DFT results

Formula	Symmetry	Case	Method	Remark	Result	experimental value
VBr3	C2/m	-	rVV10	-	DOS within ~0.2 eV of E_F 1.101 states/eV per atom; spin polarization around the Fermi energy 100 %; maximum local spin moment 1.912 μB	-
MnIn2	P4/mmm	-	DFT-LDA	-	DOS within ~0.2 eV of E_F 0.880 states/eV per atom; mean Fermi speed 3.392 10⁵ m/s; spin polarization around the Fermi energy -27.64 %; maximum local spin moment 2.812 μB	-
Mg2Zr2Mn	I4/mmm	-3% strain applied along the [110] axis	mBEEF	-	DOS within ~0.2 eV of E_F 0.707 states/eV per atom	-
YCo2B2	I4/mmm	same cell size and shape as YCo2P2	DFT-LDA	-	DOS within ~0.2 eV of E_F 0.636 states/eV per atom	-
C2Si3	Imma	external pressure of 4.5 GPa	r2SCAN meta-GGA	doubtful	DOS within ~0.2 eV of E_F 0.163 states/eV per atom	-
URuGa	P-62m	+2.25% strain applied along the [0001] axis	DFT (PBEsol)	-	DOS within ~0.2 eV of E_F 1.760 states/eV per atom; spin polarization around the Fermi energy 51.35 %; maximum local spin moment 1.324 μB; E_strain 2.689 meV/atom; uniaxial tensile stress (negative in compression) 2.513 GPa	-
AlMo5	Cmmm	-0.75% biaxial strain in the (010) plane	DFT (PBEsol)	-	DOS within ~0.2 eV of E_F 0.772 states/eV per atom; E_strain 1.601 meV/atom; direction-averaged in-plane stress σ_ip (positive for tension) -2.368 GPa	-
Ru4CuAl5	P4/mmm	+3% axial strain along [100] at fixed cross-section	r2SCAN meta-GGA	-	DOS within ~0.2 eV of E_F 0.568 states/eV per atom; E_strain 10.29 meV/atom; uniaxial tensile stress (negative in compression) 8.282 GPa	-
CoPd	Pmma	-3% (001) biaxial strain	DFT-LDA	-	DOS within ~0.2 eV of E_F 1.015 states/eV per atom; mean Fermi speed 2.869 10⁵ m/s; spin polarization around the Fermi energy -71.62 %; maximum local spin moment 1.808 μB; E_strain 28.95 meV/atom; direction-averaged in-plane stress σ_ip (positive for tension) -13.21 GPa	unstrained CoPd (phase not stated): ordered moment = 1.97 μB (for Co, neutron diffraction)
SrCu	R-3m	+0.75% biaxial strain in the (0001) plane	DFT (PBEsol)	-	DOS within ~0.2 eV of E_F 0.565 states/eV per atom; mean Fermi speed 4.789 10⁵ m/s; E_strain 0.495 meV/atom; direction-averaged in-plane stress σ_ip (positive for tension) 0.542 GPa	-
ScRhGe	P-62m	+1.6% uniaxial strain along [11-20]	DFT (PBEsol)	-	DOS within ~0.2 eV of E_F 0.429 states/eV per atom; E_strain 2.415 meV/atom; uniaxial tensile stress (negative in compression) 3.002 GPa	-
MnCu3Zn4	P4/mmm	-	DFT-LDA	-	DOS within ~0.2 eV of E_F 0.354 states/eV per atom; spin polarization around the Fermi energy -15.25 %; maximum local spin moment 2.512 μB; magneto-crystalline anisotropy energy per atom (positive values indicate an easy axis) 0.049 meV/atom; MAE density (easy axis if positive) 0.632 MJ/m³; orbital moment of the most magnetic element 0.024 μB	-
ZnSc2GeO6	P4/mmm	-	LAK	-	DOS within ~0.2 eV of E_F 0.144 states/eV per atom	-
Lu5BiTe4	Immm	same cell size and shape as Lu5BiSe4	HSE06 hybrid DFT	doubtful	DOS within ~0.2 eV of E_F 0.343 states/eV per atom	-
Hf2IrSi2	C2/m	-	TM	-	DOS within ~0.2 eV of E_F 0.461 states/eV per atom	-
FeCo7	Pmmm	-	r2SCAN meta-GGA	-	DOS within ~0.2 eV of E_F 0.628 states/eV per atom; spin polarization around the Fermi energy -60.16 %; maximum local spin moment 2.863 μB; relative energy E_rel (reference: Fm-3m structure) 7.05 meV/atom	-